DFT results

crystal  symmetry  system  functional  remark  ΔE_sub [eV]
Cs₂AgNbS₄  P1̄  Pb_Ag defect, 1 in 4  GGA-PBEsol  -  1.4
Ba3HfTi2O9  P-3m1  Sb substituting for Ti, 1 in 6  SCAN+rVV10  doubtful: it includes the strain energy of another functional's geometry  6.5
Hf₅Si₄  P4₁2₁2  Ti_Hf defect (6-fold site), 1 in 20  PET-MAD-S 1.6 (machine-learned potential)  -  -0.1
Ga₈P₇As  Fmm2  Ge_P defect (site 3 of 3), 1 in 14  r²SCAN  doubtful  1.7
SrCuO2  Cmcm  W substituting for Cu, 1 in 8  PET-MAD-S 1.6 (machine-learned potential)  -  -0.5
Pd₃Au₈  C2/m  Ag_Au defect (site 3 of 4), 1 in 24  MACE-MPA-0 (machine-learned potential)  -  -0.1
LiNbO3-type zinc metastannate  R3c  Re_Zn defect, 1 in 8  r²SCAN  doubtful  4.0
WSi2C3  P3m1  N substituting for C (next to 4 Si), 1 in 12  HSE  doubtful: it includes the strain energy of another functional's geometry  -1.4
Cu3PSe4  Pmn21  Pd substituting for Cu (site 1 of 2), 1 in 12  HSE  doubtful: it includes the strain energy of another functional's geometry  1.0
dinickel germanide  P6₃/mmc  Ga_Ni defect (11-fold site), 1 in 24  HSE  -  1.2
GeSi₁₂C₃  Cm  N_C defect (site 1 of 3), 1 in 6  r²SCAN  -  -1.0
CuInTe2  I-42d  Zr substituting for Cu, 1 in 8  mBEEF  doubtful: it includes the strain energy of another functional's geometry  0.6
L12 Pt₃Ag  Pm3̄m  Sc_Pt defect, 1 in 24  HSE  -  -3.9
TeSe₃O  P1  Bi_Se defect (site 4 of 6), 1 in 18  GGA-PBEsol  -  0.7
titanium monosilicide  Cmmm  Nb_Ti defect, 1 in 16  rev-vdW-DF2  doubtful: it includes the strain energy of another functional's geometry  0.4
rhombohedral barium bismuthate  -  Lu_Ba defect, 1 in 6  GGA-PBEsol  -  -1.3